Simulation summary

## GaAs, vanadium on the Ga site
HSE06 results
remark: a charge may not be stable; this method missed its lab check
most positive stable charge: 0.00 e
minimum stable charge state: -1 e

## m-ZrO2, Ag interstitial defect
r2SCAN with HSE06 band edges results
remark: a further charge may be stable; a lower state may be missing
most positive stable charge: 3 e
minimum stable charge state: -1 e